DFT results

compound; symmetry; system; theory; remark; result
Cu2Al2Se3S; C2; species: Se, start: crystal; r2SCANh; -; "reaction energy ΔE_rxn for decomposition releasing Se(s) 1.23 eV per Se atom; mass of selenium liberated in step 1 relative to initial sample mass 31.3 %"
Ag₂CdSiSe₃S; Cm, no. 8; -; DFT (r2SCAN); the crystal is unstable; reaction energy ΔE_rxn for decomposition releasing Se(s) 0.27 eV per Se atom
Zn₄TeSe₃; R3m, no. 160; -; HSEsol; the crystal is unstable; reaction energy ΔE_rxn for decomposition releasing Se(s) 1.665 eV per Se atom
Cd₄TeSe₃; Pmm2, no. 25; -; r2SCAN+rVV10; -; reaction energy ΔE_rxn for decomposition releasing Se(s) 1.43 eV per Se atom